1. tetragonal ScPb2TaO6 (space group I4/m), under 6 GPa: BEEF-vdW (remark: doubtful: it includes the strain energy of another functional's geometry) relative enthalpy ΔH vs. the Fm-3m polymorph -14.50 meV/atom